Simulation summary

Crystal  Symmetry  Theory  Magnetic anisotropy energy density [MJ/m³]  Magnetic anisotropy energy (MAE) [meV per magnetic atom]
VPO4·H2O  C2/c, monoclinic  r²SCAN with spin–orbit coupling  0.062  0.034
V6MnNi  P4/mmm, tetragonal  r²SCAN with spin–orbit coupling  -0.0077  -0.0007